Relaxed structures from a DFT study of interstitial O near the interface of orthorhombic Hf0.5Zr0.5O2(100) on amorphous SiO2

They can include metastable forms and reference structures, such as a clean host or a free molecule. Learned potentials proposed many of the starting structures, and made any amorphous part.

A periodic cell (Hf50O349Si74Zr50, charge -1, net moment 1 μB), relaxed in HSE06:
523
Lattice="11.3553 11.343 0 -11.2586 11.343 0 0 0 25.8547" pbc="T T T"
O -0.106 10.3 0.044
O -1.566 19.326 0.036
O 2.87 6.036 0.058
O -0.051 21.602 0.06
O 4.964 7.685 0.234
O -4.521 12.425 0.19
O 6.781 12.436 0.202
O 2.938 17.383 0.176
O 0.364 6.808 0.273
O -6.346 7.671 0.251
O -4.029 8.86 0.259
O 7.279 8.865 0.281
O 2.442 10.965 0.35
O 9.36 13.219 0.25
O -1.953 13.251 0.305
O 0.413 18.145 0.33
O -8.846 10.93 0.374
O -6.371 15.488 0.414
O 4.975 15.515 0.407
Zr -2.176 4.134 0.935
Hf 1.113 5.011 0.941
Hf 3.555 9.336 1.044
Zr -8.847 13.189 0.955
Zr 2.466 13.197 0.985
Zr -2.131 15.469 0.972
Hf 1.167 16.354 1.019
Hf -7.744 9.297 1.051
Zr 4.627 5.876 1.244
Zr -0.012 8.617 1.168
Zr 0.034 19.945 1.219
Zr -4.474 10.7 1.283
Zr 6.834 10.71 1.29
Zr 4.697 17.208 1.315
Hf -3.065 7.404 1.389
Hf 10.506 11.954 1.434
Hf -5.35 14.14 1.374
Hf 5.966 14.15 1.366
Hf -3.037 18.741 1.413
Hf -0.796 11.967 1.456
O -0.384 3.722 1.83
O -2.518 10.763 1.756
O 8.791 10.759 1.761
O -7.02 12.969 1.792
O 4.297 12.994 1.815
O -4.709 6.228 1.875
O 1.859 8.478 1.866
O -0.341 15.07 1.878
O -4.686 17.549 1.866
O 1.913 19.816 1.893
O -5.991 10.094 2.401
O 5.322 10.107 2.412
O -3.574 14.677 2.444
O 7.736 14.689 2.426
O 0.926 1.098 2.457
O 2.019 3.407 2.451
O -1.391 7.946 2.541
O 0.975 12.445 2.486
O 2.059 14.749 2.497
O -2.411 5.623 2.579
O 3.18 5.593 2.594
O 3.217 16.931 2.642
O -2.383 16.964 2.606
O -1.358 19.28 2.575
O -7.15 7.916 2.667
O 4.15 7.936 2.655
O -0.276 10.241 2.687
O -0.235 21.585 2.699
O -4.788 12.373 2.756
O 6.525 12.382 2.761
O 0.703 6.169 2.913
O 0.745 17.518 2.949
O -3.813 8.703 2.958
O 7.487 8.694 2.974
O -8.294 10.758 3.035
O 3.015 10.771 3.016
O -5.969 15.386 3.018
O 5.337 15.428 3.003
O -1.518 1.651 3.093
O -1.471 12.986 3.121
Zr 0.256 2.861 3.608
Zr -4.241 5.135 3.647
Zr 2.42 7.342 3.597
Zr -6.672 11.862 3.618
Zr 4.644 11.869 3.626
Zr 0.301 14.2 3.645
Zr 2.472 18.687 3.628
Zr -2.038 9.705 3.717
Zr 9.264 9.703 3.732
Zr -4.214 16.468 3.655
Hf 3.427 4.093 3.997
Hf -0.998 6.314 4.006
Hf -5.649 8.602 3.961
Hf 5.646 8.603 3.963
Hf -10.052 10.895 3.986
Hf 1.259 10.893 3.985
Hf -3.315 13.167 4.031
Hf 8.001 13.171 4.022
Hf 3.476 15.434 4.025
Hf -0.964 17.657 4.036
O -0.953 4.262 4.517
O -5.467 6.55 4.476
O 5.832 6.549 4.475
O 1.267 8.806 4.497
O -3.193 11.114 4.535
O 8.115 11.12 4.536
O -7.742 13.352 4.468
O 3.573 13.353 4.484
O -0.907 15.608 4.545
O 1.309 20.153 4.51
O 0.515 1.296 5.023
O -1.725 8.103 5.043
O -6.232 10.354 5.024
O 5.075 10.356 5.028
O 0.565 12.631 5.041
O 2.767 5.828 5.085
O -3.957 14.917 5.067
O 7.355 14.918 5.053
O 2.81 17.171 5.117
O -1.683 19.449 5.067
O 1.687 3.564 5.228
O -2.824 5.838 5.216
O -2.785 17.18 5.234
O -7.351 8.091 5.266
O 3.956 8.092 5.266
O -0.58 10.384 5.272
O 6.255 12.649 5.35
O 1.736 14.902 5.252
O -0.534 21.73 5.278
O -5.054 12.647 5.351
O 0.203 6.548 5.7
O -4.329 8.835 5.662
O 6.975 8.836 5.669
O -8.819 11.109 5.711
O 2.494 11.105 5.706
O -6.571 15.62 5.71
O 4.746 15.624 5.717
O 0.245 17.893 5.722
O -2.077 13.386 5.759
O 9.234 13.387 5.75
Zr -2.192 4.096 6.295
Zr 4.579 6.353 6.278
Zr 0.082 8.639 6.266
Zr -4.446 10.897 6.288
Zr 6.862 10.898 6.291
Zr -8.946 13.159 6.28
Zr 2.363 13.151 6.294
Zr -2.151 15.436 6.31
Zr 4.628 17.698 6.285
Zr 0.127 19.984 6.279
Hf 1.368 5.148 6.646
Hf -3.18 7.439 6.587
Hf -7.654 9.692 6.612
Hf 3.658 9.691 6.612
Hf -0.89 11.985 6.614
Hf 10.417 11.988 6.611
Hf -3.139 18.782 6.601
Hf -5.403 14.238 6.666
Hf 5.911 14.237 6.665
Hf 1.412 16.489 6.665
O -4.876 6.259 7.111
O 1.924 8.592 7.135
O -4.833 17.598 7.117
O 1.973 19.929 7.139
O -0.357 4.004 7.166
O -2.628 10.856 7.181
O 8.681 10.857 7.185
O -7.124 13.109 7.192
O 4.189 13.112 7.197
O -0.315 15.351 7.188
O 0.829 1.149 7.585
O -1.409 7.971 7.631
O -5.899 10.251 7.646
O 5.41 10.253 7.649
O 0.876 12.488 7.589
O -1.362 19.311 7.647
O 3.142 5.684 7.673
O -3.634 14.793 7.724
O 7.68 14.796 7.714
O 3.194 17.022 7.687
O -2.529 5.707 7.837
O -0.272 10.231 7.828
O -0.223 21.575 7.83
O 1.99 3.413 7.935
O -7.035 7.997 7.868
O 4.272 8 7.869
O 2.038 14.752 7.944
O -2.487 17.048 7.856
O -4.737 12.52 7.987
O 6.576 12.521 7.986
O 0.76 6.291 8.328
O -3.782 8.59 8.315
O 7.524 8.593 8.323
O 0.809 17.632 8.345
O -1.527 1.779 8.416
O -8.233 10.841 8.367
O 3.076 10.845 8.367
O -1.482 13.119 8.424
O -6.013 15.327 8.418
O 5.299 15.328 8.417
Zr 0.185 2.897 8.945
Zr -4.361 5.236 8.911
Zr 2.504 7.448 8.88
Zr 9.229 9.749 8.888
Zr -2.079 9.751 8.885
Zr -4.315 16.575 8.922
Zr 2.553 18.786 8.885
Zr -6.511 11.997 8.96
Zr 4.8 11.999 8.961
Zr 0.234 14.234 8.955
Hf -10.079 10.831 9.146
Hf 1.229 10.824 9.147
Hf -1.09 6.434 9.177
Hf -1.044 17.769 9.192
Hf -5.597 8.718 9.285
Hf 5.705 8.721 9.291
Hf 3.428 4.049 9.353
Hf -3.322 13.282 9.357
Hf 7.989 13.285 9.352
Hf 3.478 15.391 9.353
O -5.598 6.627 9.681
O 5.715 6.63 9.687
O 1.212 8.776 9.655
O 1.266 20.123 9.658
O -0.982 4.37 9.822
O -0.926 15.709 9.852
O -2.998 11.291 9.975
O 8.32 11.296 9.979
O -7.711 13.328 9.997
O 3.602 13.328 9.997
O 0.657 1.23 10.089
O 0.715 12.566 10.084
O 2.738 5.842 10.245
O -1.699 8.171 10.223
O -6.132 10.482 10.234
O 5.189 10.489 10.235
O -1.65 19.51 10.233
O 2.783 17.179 10.252
O -2.885 5.986 10.396
O -0.584 10.394 10.368
O -3.944 15.062 10.415
O 7.364 15.066 10.404
O -2.834 17.322 10.414
O -0.534 21.734 10.366
O -7.411 8.214 10.547
O 3.9 8.219 10.545
O 1.617 3.556 10.63
O -5.057 12.811 10.633
O 6.258 12.814 10.634
O 1.659 14.892 10.628
O -4.279 8.974 10.933
O 7.032 8.975 10.942
O 0.01 6.567 11.007
O -6.587 15.67 11.043
O 4.721 15.666 11.043
O 0.061 17.905 11.023
O -2.136 2.229 11.139
O 2.275 10.849 11.123
O -9.031 10.858 11.116
O -2.093 13.565 11.146
Zr 4.455 6.428 11.445
Zr 4.504 17.759 11.444
Zr 0.175 20.02 11.449
Zr -2.256 4.294 11.493
Zr 0.123 8.681 11.454
Zr -9.078 12.906 11.512
Zr 2.233 12.897 11.51
Zr -2.206 15.625 11.514
Zr -4.573 10.978 11.681
Zr 6.736 10.979 11.686
Hf -1.282 11.758 11.676
Hf 10.025 11.764 11.666
Hf -3.072 7.572 11.831
Hf -3.026 18.912 11.838
Hf 1.231 5.281 11.854
Hf 1.268 16.599 11.865
O -4.923 6.387 12.146
Hf -5.354 14.406 12.111
Hf 5.963 14.406 12.108
O 6.382 6.401 12.154
O 1.813 8.247 12.282
Hf -7.961 9.514 12.317
O 1.863 19.603 12.29
Hf 3.331 9.517 12.359
O -0.437 4 12.514
O 0.276 1.494 12.584
O -2.868 11.146 12.597
O 8.449 11.146 12.598
O 0.334 12.825 12.567
O -0.405 15.313 12.577
O 3.002 5.839 12.823
O 3.042 17.174 12.821
O -1.419 8.195 12.873
O -1.367 19.538 12.881
O -0.306 21.685 12.946
O -2.525 5.819 12.988
O -0.369 10.339 12.957
O -7.805 12.341 12.973
O 3.513 12.338 12.97
O -2.482 17.161 13.004
O -6.147 10.405 13.074
O 5.167 10.409 13.087
O -5.196 12.625 13.134
O 6.124 12.628 13.134
O -6.689 7.746 13.178
O 4.618 7.764 13.181
O -3.81 15.171 13.23
O 7.511 15.169 13.223
O 1.892 3.279 13.286
O 1.949 14.624 13.261
Si 0.28 2.872 13.408
Si 0.346 14.174 13.44
O -4.025 8.301 13.511
O 7.29 8.305 13.527
Si -5.198 7.247 13.561
Si 6.106 7.26 13.57
O -6.73 14.782 13.564
O 4.584 14.779 13.559
O 0.803 5.856 13.768
Si -6.481 11.855 13.783
Si 4.836 11.865 13.787
O 0.848 17.201 13.778
Si -0.989 9.279 14.039
Si -0.927 20.628 14.024
Si -3.482 5.167 14.149
O -8.598 9.865 14.185
O 2.676 9.876 14.198
Si -3.451 16.511 14.156
Si 2.274 6.152 14.321
Si 2.324 17.477 14.32
Si 3.17 3.53 14.389
Si 3.219 14.861 14.373
O -4.81 6.036 14.606
O -4.774 17.386 14.612
O -0.293 2.646 14.848
O 0.289 8.722 14.824
O 0.356 20.074 14.815
O -0.109 13.862 14.898
O -2.157 9.557 15.115
O 9.201 9.582 15.137
O 2.902 4.915 15.163
O 2.52 7.47 15.182
Si 1.843 8.958 15.232
O 2.952 16.241 15.159
O 2.578 18.792 15.196
Si 1.921 20.28 15.189
O -6.518 11.987 15.408
O 4.805 12.016 15.411
O -2.613 4.979 15.49
O -8.356 13.729 15.5
O 2.922 13.703 15.461
O -2.591 16.315 15.505
O -10.918 11.611 15.981
Si -0.267 1.743 16.187
O 0.485 11.514 16.198
Si -0.083 12.996 16.28
Si -7.133 13.156 16.382
Si 4.141 13.171 16.371
O -1.827 7.336 16.463
O 5.109 14.478 16.544
O -1.758 18.673 16.465
Si -2.15 8.929 16.63
O -1.661 12.919 16.63
O 9.54 12.889 16.588
O -6.1 14.405 16.562
Si -2.055 20.264 16.634
Si -1.904 5.753 16.746
Si -1.843 17.082 16.739
O 1.825 20.89 16.706
O 1.785 9.505 16.752
O -0.438 16.333 17.025
O -0.513 4.99 17.075
Si 0.579 21.822 17.158
O 0.528 2.612 17.284
O 0.685 13.985 17.315
O 7.536 14.358 17.342
O -3.589 9.101 17.424
O 7.783 9.145 17.424
O -0.977 9.704 17.391
Si 0.545 10.337 17.45
O -0.813 20.997 17.396
O -3.703 14.236 17.484
Si -5.157 14.805 17.815
Si 6.084 14.881 17.768
O -7.601 12.733 17.88
O 3.69 12.752 17.872
Si 8.749 13.463 17.87
Si -2.413 13.417 17.954
Si -0.221 3.778 18.129
O -2.689 5.532 18.123
Si -0.106 15.148 18.103
O -2.592 16.861 18.136
O -5.11 16.389 18.162
O 6.141 16.451 18.173
O -10.496 11.324 18.513
O -1.572 3.051 18.699
O 0.667 11.448 18.668
O 8.172 12.22 18.706
O -1.42 14.428 18.743
O -2.817 12.131 18.814
Si -4.254 8.868 18.909
Si 7.083 8.89 18.899
Si -3.976 5.763 19.028
O 0.747 9.024 18.969
Si -3.904 17.103 19.01
O -5.702 14.004 19.103
O 5.602 14.042 19.057
O 7.293 7.337 19.226
O -5.866 9.017 19.205
O 5.493 9.082 19.216
O -4.025 7.331 19.311
Si 4.263 13.19 19.344
O 0.769 15.717 19.308
O 0.674 4.221 19.362
Si -7.04 13.146 19.366
O 1.188 6.794 19.613
O 1.349 18.255 19.715
O -3.549 9.886 19.94
O 7.866 9.883 19.912
Si 8.507 11.355 20.023
Si 0.367 22.289 20.006
Si -2.648 11.209 20.122
O -6.639 11.8 20.136
O 4.672 11.863 20.133
O 0.61 20.713 20.078
Si 0.407 11.09 20.231
O 10.083 11.258 20.218
Si 1.488 8.305 20.31
O 3.145 8.25 20.25
O -3.828 5.008 20.446
Si 1.156 5.391 20.355
O -1.156 10.733 20.421
O -7.96 13.97 20.425
O 3.336 14.049 20.375
Si 1.205 16.791 20.39
O -8.221 8.725 20.472
O -3.78 16.412 20.455
Si 4.634 8.691 20.573
Si -6.613 8.771 20.64
Si 1.598 19.583 20.604
O 1.462 9.994 20.736
O 2.646 5.071 20.883
O 2.639 16.446 21.01
O -10.195 11.75 21.142
O 0.709 12.325 21.245
O -6.163 15.668 21.248
O 5.101 15.767 21.163
O -3.149 12.128 21.34
O 7.943 12.152 21.283
Si 3.567 3.901 21.431
O -6.107 7.424 21.383
O 5.372 7.471 21.363
Si 3.615 15.263 21.444
O 0.212 5.42 21.684
O -6.222 9.911 21.728
O 4.721 9.883 21.688
Si -6.563 11.476 21.723
Si 4.549 11.473 21.701
Si -4.658 15.932 21.719
Si 6.601 15.921 21.695
O 0.199 16.891 21.661
O 0.712 7.966 21.768
O 1.094 19.298 22.12
O -3.987 14.557 22.224
O 3.148 11.94 22.297
O 7.121 14.507 22.252
O -7.957 11.746 22.443
Si 7.163 12.911 22.436
Si -3.96 12.963 22.417
O -5.463 12.379 22.481
Si -9.534 11.976 22.582
Si 1.593 12.225 22.582
O 5.696 12.254 22.552
Si 0.376 6.692 22.686
O -4.807 5.722 22.848
Si 0.495 17.967 22.843
Si -5.822 6.987 22.915
Si 5.541 7.028 22.9
O -4.736 17.071 22.876
O 3.345 3.686 23.034
O 3.504 15.01 23.053
O 1.404 2.105 23.171
O 1.41 13.66 23.308
O -0.935 6.749 23.646
O 4.141 6.74 23.64
O 1.619 6.487 23.698
O -10.073 10.906 23.688
O 1.144 11.081 23.665
O 4.159 18.01 23.685
O -0.851 18.104 23.716
O -5.105 8.179 23.772
O 6.249 8.217 23.777
O -3.175 12.742 23.82
O 8.04 12.704 23.791
O 1.675 17.564 23.858
Si 2.502 2.856 24.138
Si 2.621 14.27 24.205
Si 2.839 7.029 24.593
Si 2.885 18.295 24.67
O -7.946 13.103 24.989
O 3.39 13.122 25.021
Si -1.098 6.456 25.238
O 2.718 8.541 25.157
O 2.734 19.827 25.158
Si -5.407 8.68 25.259
Si 5.911 8.699 25.261
Si -10.159 11.094 25.273
Si 1.122 11.167 25.256
Si -3.332 13.264 25.309
Si 7.965 13.251 25.282
Si -1.048 17.787 25.306
O 1.861 3.59 25.496
O -0.606 4.818 25.53
O -6.076 10.108 25.631
O 5.244 10.127 25.642
O 7.507 14.759 25.642
O 1.997 14.973 25.59
O -0.549 16.154 25.582
O -3.818 14.764 25.671
O 0.596 1.216 25.791
O -2.644 5.907 25.821
O -1.609 7.996 25.845
O 0.632 12.616 25.837
O -2.599 17.238 25.849
